First-principles data

PBEsol predicts that CsKTeCl$_{6}$ [F$\bar{4}$3m, No. 216] (uniaxial ε_[110] = +2%, ε$_{⊥}$ = 0) (remark: doubtful) has an electron effective mass of 0.68 m_e.